DFT results

Compound  Symmetry  Case  Functional  Remark  Result
atomic Br adsorbate on the NbSi$_{2}$(10$\bar{1}$2) surface with Si termination  -  -  RPBE//rev-vdW-DF2  the same calculation in rev-vdW-DF2 missed its lab check on binding energies  harmonic free energy of adsorption at 10 Pa (200 °C) -1.73 eV; harmonic free energy of adsorption at 10 Pa (300 °C) -1.53 eV; harmonic free energy of adsorption at 10 Pa (400 °C) -1.32 eV
A15 Nb$_{3}$Ir  -  at the r2SCAN equilibrium geometry  r2SCAN + SOC  -  product ρλ of resistivity and mean free path (constant mean free path) 14.7 ×10⁻¹⁶ Ω m²
CF2 adsorbed on Si(111), with one Cl on each top Si atom  -  coverage 0.87 per nm², intact  r2SCAN+rVV10  not checked against measurements; at best metastable, as a reacted form is lower in r2SCAN+rVV10  adsorption energy (negative if bound) -0.14 eV
model Ru native oxide: disordered RuO$_{2}$ overlayer on Ru(0001), 3.8 OH per nm²  -  reaction [C4H9S]* + Ru(tmm)(CO)3 → [C4H9S]Ru(tmm)(CO)2* + CO (Ru(tmm)(CO)3 = tricarbonyl(trimethylenemethane)ruthenium) at a full inhibitor layer of butanethiol (bound by BuSH + OH* → C4H9S* + H2O; 3.8 per nm²), slab cell with a surface area of 1.57 nm²  r2SCAN+rVV10  not checked against measurements; one patch of a glass that a learned potential made  transition-state energy (relative to the separated reactants) 1.34 eV; activation barrier (from the adsorbed state) 1.98 eV; reaction energy (from the separated reactants to the adsorbed products) 1.29 eV; reaction energy (from the separated reactants to the separated products) 1.40 eV
Sc-doped layered hexagonal AlN (41.7% of cation sites, layers held flat)  -  Al$_{28}$Sc$_{20}$N$_{48}$ SQS supercell, one configuration, coherent with wurtzite (0001) at +1% biaxial strain  DFT (PBEsol)  not checked against measurements  energy relative to the wurtzite film 71.5 meV per formula unit
RP-phase Sr$_{3}$Ti$_{2}$O$_{7}$ with 2 Sn_Ti per 2 f.u.  -  lowest arrangement found, stress-free, space group P21/m, the ideal Ruddlesden-Popper cell's axes a ≤ b  DFT (PBEsol)  the same calculation in PBEsol on the r2SCAN+rVV10 structure missed its lab check  optical permittivity along a 4.62; optical permittivity along b 4.62; optical permittivity along c 4.55
tetragonal (P42/nmc) phase of HfO$_{2}$ doped with Fe on 18.8% of cation sites, with 4.69% of the O sites vacant for charge compensation  -  no applied stress, one SQS realization with cell contents Hf$_{26}$Fe$_{6}$O$_{61}$  r2SCAN+rVV10  the tetragonal cell is distorted, and is tetragonal only on average  mean Bader charge of Fe 1.85 e; mean Bader charge of Hf 2.73 e; mean Bader charge of O -1.34 e
a-HfO$_{2}$ with an OH site density of 6.7 sites/nm²  -  reaction MoO2Cl2 → MoO2Cl* + Cl* at a full inhibitor layer of trimethoxy(propyl)silane (bound by Si(nPr)(OMe)3 + H* → SiC5H13O2* + CH4O; 2.5 per nm²), slab cell with a surface area of 1.19 nm²  HSE06-D3(BJ)//r2SCAN+rVV10  not checked against measurements; from a constrained structure, not a true saddle; one patch of a glass that a learned potential made; the top may be a constrained point on the way into the layer  transition-state energy (relative to the separated reactants) -0.33 eV; shift of the transition-state energy by the inhibitor (inhibited less uninhibited surface, each at its best site) 1.51 eV
hexagonal LiYGa$_{4}$  P$\bar{6}$m2, No. 187  at the r2SCAN equilibrium geometry  r2SCAN + SOC  -  mean Fermi velocity 6.11 ×10⁵ m/s
Ba-substituted polar orthorhombic HfO$_{2}$ with Ba on 3.12% of cation sites and 1.56% of the O sites vacant to compensate it  -  (001) film, biaxial strain ε = +2%, one quasi-random cation arrangement in a Hf$_{31}$BaO$_{63}$ cell  r2SCAN+rVV10  -  volume per cation site 34.39 Å³; mean polar displacement of the anions from their fluorite sites 0.264 Å; mean in-plane stress (positive if tensile) 8.0 GPa
one Mg atom on free-standing graphene with a 21.8° tilt boundary of pentagons and heptagons  -  -  HSE06+rVV10 on r2SCAN+rVV10 geometries  the same calculation in r2SCAN+rVV10 missed its lab check  binding energy (at its deepest site, against the free atom, positive if bound) 0.02 eV; energy relative to the free atom (at the transition state for passing through) 6.56 eV; energy relative to an adatom on the pristine sheet (at its deepest site) 0.15 eV; energy relative to an adatom on the pristine sheet (at the transition state for passing through) 6.73 eV
gas-phase dissociation SiCl2(OMe2)⁻ (in loosely held pieces) → SiCl(OMe2) + Cl⁻  -  -  ωB97M-V//ωB97X-D3(BJ)  not checked against measurements  dissociation energy at 0 K 1.63 eV
CN adsorbed on Ir(111)  -  -  RPBE//rev-vdW-DF2  the same calculation in rev-vdW-DF2 missed its lab check  formation energy (against CH4(g), NH3(g) and H2(g)) 2.92 eV
monoclinic InGaZnO$_{4}$  P2/m, No. 10  lithium atom occupying a zinc lattice site (Li$_{Zn}$), Ga and Zn ordered in rows, charge +1, spin 1, about C1 symmetry, nucleus: In with 6 O at 2.15 to 2.26 Å, 3.09 Å from the atom with the most spin  PBEsol on HSE06 geometries  the isotropic part lacks core polarization  isotropic ¹¹⁵In hyperfine coupling a -27.2 MHz; axial ¹¹⁵In hyperfine coupling b (A∥ = a + 2b) -0.44 MHz
Ruddlesden-Popper form of Sr$_{4}$Ti$_{3}$O$_{10}$  -  (001) film at +3% biaxial strain, space group Aea2, the ideal Ruddlesden-Popper cell's axes a ≤ b  DFT-LDA  not checked against measurements; the Ruddlesden-Popper cell can't hold tilts that may lower it  lattice constant a 3.964 Å; lattice constant b 3.964 Å; lattice constant c 27.138 Å; volume per formula unit 213.27 Å³; mean bond angle at the anions that join octahedra 170.1 degrees
β-Si$_{3}$N$_{4}$  -  yttrium atom occupying a silicon lattice site (Y$_{Si}$), q = +1, S = 1, approx. Cs point group  DD-PBE0 on HSE06 geometries  -  net spin on all the N atoms 2.00 electrons; net spin on all the Si atoms 0.00 electrons; net spin on all the Y atoms 0.00 electrons
an O vacancy in a stack of orthorhombic Hf0.5Zr0.5O2 between TiN(111) electrodes  -  3.6 Å from the electrode's outer plane at interface 2, in the orthorhombic Hf0.5Zr0.5O2, at a site bonded to 2 Hf + 1 Zr, 6.3×10¹³ per cm²  HSE06 hybrid DFT  one site in one model; includes a false magnetism of the electrode; far spins add noise; not checked against measurements  formation energy at the electrode's Fermi level (against O2 molecules) 6.21 eV; scavenging energy to move this site's O into the electrode (negative if favourable) (between the electrode's inner atoms) 7.49 eV; scavenging energy to move this site's O into the electrode (negative if favourable) (in a vacancy of N that the electrode already has) 1.83 eV; energy to move this site's O to the nearer interface (negative if favourable) 0.71 eV
4H-SiC  -  hydrogen-nitrogen pair (H$_{i}$–N$_{i}$), 4H, q = +1, Cs symmetry  r2SCAN meta-GGA  -  bond length H-C (at the defect) 1.091 Å; bond length N-C (at the defect) 1.353 Å; net spin moment 1 μB
H/Ru(0001) (θ = 1 ML, fcc hollows)  -  bis(ethylcyclopentadienyl)ruthenium adsorbed, 10 Pa gas pressure, 1.01 nm² cell  transition-state theory on optB88-vdW//r2SCAN+rVV10  not checked against measurements; another reaction may be faster  log10 of the equilibrium fractional coverage by the intact molecule, ignoring reactions (250 °C) -3.1
one H substituting for O in amorphous In-Ga-Zn oxide (In:Ga:Zn = 2:1:1)  -  mean over the 5 sites having 3 In and 1 Zn as neighbours  HSE06 hybrid DFT  a learned potential made the glass; not checked against measurements; leaves out levels buried in the valence band; some of its traps are shallow in r2SCAN, and may ionise in a larger cell  filled Kohn-Sham defect level relative to the conduction band minimum (charge -1) -0.53 eV
In-Ga-Zn oxide (amorphous, 3:1:2 metal atomic ratio)  -  In atom (bonded to 6 O at 2.14 to 2.39 Å), pristine, quenched model 6  HSE06 on r2SCAN geometries  such values missed their lab check, which had only other elements; a learned potential made the glass  quadrupole coupling C_Q of ¹¹⁵In 186 MHz
interstitial O in amorphous In-Ga-Zn-O with an In:Ga:Zn atomic ratio of 3:2:1  -  at a site where it rests at charge 0 as a peroxide ion, with O bonded to In at 2.13 Å, In at 2.27 Å, and O bonded to In at 2.23 Å, In at 2.25 Å, In at 2.34 Å, Fermi level at the conduction band minimum, against ½O2  DD-PBE0  a learned potential made the glass; not checked against measurements, and a related check on crystals missed; one site in one model  formation energy (charge 0) 1.13 eV; formation energy (charge -2) -1.60 eV
bare RuAl(110)  -  Cl atom (bonded to Al) of intact adsorbed AlCl3, coverage 1.00 per nm²  PBEsol ΔSCF on r2SCAN+rVV10 geometries  not checked against measurements; at best metastable, as a reacted form is lower  core-level Cl 2p3/2 binding-energy shift (relative to Cl bonded to Al in gaseous AlCl3, after adding the adsorbate-free surface's work function) -3.08 eV
unpassivated clean AlN(10$\bar{1}$0) surface  -  reaction Al(CH3)3(g) → Al(CH3)2* + CH3* (dissociative adsorption; Al(CH3)2 goes to the N atom and CH3 to the Al atom) at two bonded surface atoms (bare Al and bare N), lateral cell area of 1.23 nm²  transition-state theory on r2SCAN+rVV10  this method missed its lab check on barriers  log10 of the rate constant of crossing the barrier in s⁻¹ (from the adsorbed state, 1100 °C) 12.0; log10 of the rate constant of crossing the barrier in s⁻¹ (from the adsorbed state, 1350 °C) 12.0; log10 of the rate constant of crossing the barrier in s⁻¹ (from the adsorbed state, 1600 °C) 12.1
gallium-doped ZrO$_{2}$, monoclinic P21/c polymorph, 12.5% cation-site substitution, 3.12% of O sites vacant as compensation  -  +2% biaxial strain relative to the polar phase's (001) plane, lowest-energy orientation for this phase, one Zr$_{28}$Ga$_{4}$O$_{62}$ SQS cell  DFT (PBEsol)  not checked against measurements  mean static permittivity (at fixed strain) 21.6; static permittivity normal to the film (at fixed strain, with its long axis in the film's plane and its twofold axis in the film's plane) 23.9; mean optical permittivity 5.18; lowest principal static permittivity (at fixed strain) 17.8; middle principal static permittivity (at fixed strain) 22.7; highest principal static permittivity (at fixed strain) 24.1
amorphous SiO2 with 4.1 Si-CH3 per nm²  -  one impact of a neutral 25 eV Ar atom, incident along the normal, aimed at a point 0.1 Å from the highest Si atom, on a line that passes 1.28 Å from H 1.7 Å above the top and 1.40 Å from C 0.8 Å above the top, slab at 0 K, at the moment of the greatest force on the projectile  r2SCAN molecular dynamics  one trajectory, not a mean; a learned potential made the glass  force on the projectile 32.2 eV/Å; distance from the projectile to the nearest Si atom 1.62 Å; depth of the projectile (below the host's highest atom, negative above it) -0.98 Å
a-Al$_{2}$O$_{3}$ with an OH site density of 7.2 sites/nm²  -  reaction O-H* + MoO2Cl2 → O-MoO2Cl* + HCl at a full inhibitor layer of hexafluoroacetylacetone (enol) (bound by Hhfac + OH* → C5HO2F6* + H2O; 2.7 per nm²), slab cell with a surface area of 1.11 nm²  r2SCAN+rVV10  one patch of a glass that a learned potential made; the slab has a lower form  Bader charge of the reacting O atom at the transition state -1.33 e; Bader charge of the reacting H atom at the transition state 0.47 e; Bader charge of the reacting Mo atom at the transition state 2.60 e; Bader charge of the reacting Cl atom at the transition state -0.47 e
BaTiO$_{3}$ (perovskite, 8 f.u.) with 1 N-for-O and 1 F-for-O substitutions  -  zero-stress geometry with Cm symmetry, lowest-energy atomic arrangement found, axes chosen so that a$_{pc}$ ≤ b$_{pc}$ ≤ c$_{pc}$  r2SCAN+rVV10  not checked against measurements  lattice constant a 3.976 Å; lattice constant b 3.976 Å; lattice constant c 4.088 Å; volume per formula unit 64.62 Å³; mean bond angle at the anions that join octahedra 173.0 degrees; largest deviation of a cell angle from 90° 0.1 degrees
diamond (C)  -  chlorine interstitial (Cl$_{i}$), charge state -1, free-carrier scattering neglected, defect concentration 1 × 10²⁰ cm⁻³, T = 300 K, RTA  HSE06 (partly with r2SCAN force constants) + T-matrix and Boltzmann transport  the same calculation in r2SCAN missed its lab check on dopants that give free carriers; from a small supercell, whose images affect the defect strongly  phonon frequency (below which 50% of the heat is carried) 4.8 THz; phonon mean free path (below which 50% of the heat is carried) 2600 nm
SiCl$_{2}$N(CH$_{3}$)$_{2}$ adsorbed on the Si-terminated TaSi$_{2}$(10$\bar{1}$2) surface  -  -  RPBE//rev-vdW-DF2  the same calculation in rev-vdW-DF2 missed its lab check  formation energy (against CH4(g), NH3(g), SiH4(g), HCl(g) and H2(g)) 0.11 eV
Sc(C$_{2}$H$_{4}$)I$_{2}$ adsorbed on the Al/Sc-terminated Al$_{3}$Sc(111) surface  -  -  rev-vdW-DF2  this method missed its lab check  formation energy (against Sc(s), CH4(g), HI(g) and H2(g)) -3.77 eV
In-Ga-Zn oxide (amorphous, 1:3:2 metal atomic ratio)  -  O atom (bonded to 2 Ga and 1 Zn at 1.85 to 1.96 Å), pristine, quenched model 3  HSE06 on r2SCAN geometries  such values missed their lab check; a learned potential made the glass  quadrupole coupling C_Q of ¹⁷O 3.99 MHz